With RPBE//rev-vdW-DF2, we obtain for the reaction O3* → O2* + O* on Ir(211) (remark: a stray imaginary mode, so a lower structure may lie near; it probably has a faster way to split; no saddle, as the path falls straight to the products) an energy of the proposed path's top above the adsorbed reactant of 0.01 eV.
Calculations on SiH2Br_ads → SiH2_ads + Br_ads on silicon-terminated NbSi2(10-12) with rev-vdW-DF2 (remark: this method missed its lab check; no saddle, as the path falls straight to the products) yield an energy of the proposed path's top above the adsorbed reactant of 0.17 eV.
With rev-vdW-DF2, we obtain for the reaction RuO4* → RuO3* + O* on Al-terminated RuAl(100) precovered with 2.8 CH3CH(CH2)CH3 per nm² (A = 1.07 nm²) (remark: this method missed its lab check on clean surfaces' barriers; the surface itself rearranges; the layer rearranges into a higher form than its reference, and a lower one may exist; the barrier may be too high, as the path starts above the reactants' lowest state; no saddle, and the path may rise further) an energy of the proposed path's top above the adsorbed reactant of 0.69 eV.
Calculations on CH3CCH* dissociation to CH2CCH* + H* on Si-terminated PtSi(011) (cell axes ordered b < a < c) with rev-vdW-DF2 (remark: this method missed its lab check; no saddle, as the path falls straight to the products) yield an energy of the proposed path's top above the adsorbed reactant of 1.48 eV and an energy of the proposed path's top relative to the gas-phase reactant of -0.76 eV.
With rev-vdW-DF2, we obtain for the reaction Ti(NH2)CpCl2* → Ti(HCl)Cp(NH)Cl* on N/Ti-terminated TiN(100) (remark: this method missed its lab check; no saddle, and the path may rise further; the top lies below the separated reactants or products) an energy of the proposed path's top above the adsorbed reactant of 2.38 eV.
Calculations on the reaction Al(CH3CH(CH2)CH3)(Cp)* → Al(CH3CH(CH2)CH3)* + (Cp)* on Al-terminated γ-TiAl(110) with RPBE//rev-vdW-DF2 (remark: no saddle, as the path falls straight to the products) yield an energy of the proposed path's top above the adsorbed reactant of 0.10 eV.
Calculations on the reaction Ni(CH3CH(CH3)NCHCHNC(CH3)CH3)(iPr-dad)* → Ni(iPr-dad)* + CH3CH(CH3)NCHCHNC(CH3)CH3* on Ni/Si-terminated NiSi(111) (iPr-dad: 1,4-diisopropyl-1,4-diazabutadiene) with optB88-vdW//rev-vdW-DF2 (remark: the same calculation in rev-vdW-DF2 missed its lab check; close to its periodic image, so may depend on the cell's size; the barrier may be far too high, as the path may not begin at the reactant's lowest pose; no saddle was found on the path) yield an energy of the proposed path's top above the adsorbed reactant of 0.82 eV.
Calculations on the reaction MoOCl* → MoCl* + O* on Si-terminated Mo3Si(110) with rev-vdW-DF2 (remark: this method missed its lab check; no saddle was found on the path) yield an energy of the proposed path's top above the adsorbed reactant of 0.86 eV.
With rev-vdW-DF2, we obtain for the reaction Al(CH3CH(CH2)CH3)3* → Al(CH3CH(CH2)CH3)2* + CH3CH(CH2)CH3* on Al-terminated θ-CuAl2(001) (remark: this method missed its lab check; no saddle, as the path falls straight to the products) an energy of the proposed path's top above the adsorbed reactant of 0.14 eV and an energy of the proposed path's top relative to the gas-phase reactant of -1.18 eV.
With rev-vdW-DF2, we obtain for SiFI2_ad → SiFI_ad + I_ad on δ-Ni2Si (100) (Ni-terminated, axes b < a < c) (remark: this method missed its lab check; no saddle, as the path falls straight to the products) an energy of the proposed path's top above the adsorbed reactant of 0.07 eV.
Calculations on Rh(cyclo-CCHCHCHCH)(CH2CHCHCH2)* → Rh(CH2CHCHCH2)* + cyclo-CCHCHCHCH* on Rh(211) with optB88-vdW//rev-vdW-DF2 (remark: the same calculation in rev-vdW-DF2 missed its lab check; no saddle, and the path may rise further) yield an energy of the proposed path's top above the adsorbed reactant of 0.52 eV.
With rev-vdW-DF2, we obtain for the dissociation step *CHCCHCHCCHC → *CCHCHCCHC + *CH on the (10-11) facet of Ru (remark: this method missed its lab check; no saddle, as the path falls straight to the products) an energy of the proposed path's top above the adsorbed reactant of 0.22 eV.
Calculations on the reaction Mo(PhEt)* → Mo* + PhEt* on Mo(111) (PhEt: ethylbenzene) with RPBE//rev-vdW-DF2 (remark: no saddle, as the path falls straight to the products) yield an energy of the proposed path's top above the adsorbed reactant of 1.25 eV.
With RPBE//rev-vdW-DF2, we obtain for the reaction AlHI* → AlI* + H* on Al/Sc-terminated Al3Sc(111) (remark: no saddle, as the path falls straight to the products) an energy of the proposed path's top above the adsorbed reactant of 0.38 eV.
With r2SCAN+rVV10//rev-vdW-DF2, we obtain for the reaction SiI3* → SiI2* + I* on Si-terminated ZrSi2(021) (axes c < a < b) (remark: the same calculation in rev-vdW-DF2 missed its lab check; no saddle, as the path falls straight to the products; the top lies below the separated reactants or products) an energy of the proposed path's top above the adsorbed reactant of -0.02 eV.
Calculations on W(CH3)4(a) → W(CH3)3(a) + CH3(a) at the Si-terminated WSi2(112) surface, tetragonal polymorph with rev-vdW-DF2 (remark: this method missed its lab check; no saddle, as the path falls straight to the products) yield an energy of the proposed path's top above the adsorbed reactant of 0.07 eV.